First-principles data

PET-OMat-S (machine-learned potential) predicts that CsRbSn2I6 (P4/mmm) has a lowest zone-center optical phonon frequency (negative if imaginary) of -25.58 cm-1.
PET-OMat-S (machine-learned potential) predicts that SrPt2 (Fd-3m) has a lowest zone-center optical phonon frequency (negative if imaginary) of 83.38 cm-1.
SevenNet-0 (machine-learned potential) predicts that orthorhombic NbZrTi2O8 (Imm2) has a lowest zone-center optical phonon frequency (negative if imaginary) of 77.28 cm-1.
LDA gives rhombohedral K4CdP2 (R-3m) a lowest zone-center optical phonon frequency (negative if imaginary) of 52.17 cm-1.
PBE predicts that trigonal ordered ScIn0.5Ga0.5O3 (P-3m1) has a lowest zone-center optical phonon frequency (negative if imaginary) of 61.69 cm-1, a relative permittivity εr (electronic contribution, averaged over directions) of 4.795 and a long-wavelength index of refraction (isotropic average) of 2.190.
PBEsol gives cubic LiPtGa2 (Fm-3m) a lowest zone-center optical phonon frequency (negative if imaginary) of 136.0 cm-1.
revPBE predicts that tetragonal CsHg4As3 (P4/mmm) has a lowest zone-center optical phonon frequency (negative if imaginary) of 18.63 cm-1.
SevenNet-0 (machine-learned potential) predicts that rhombohedral ordered In1.5Al0.5O3 (R3) has a lowest zone-center optical phonon frequency (negative if imaginary) of 123.3 cm-1.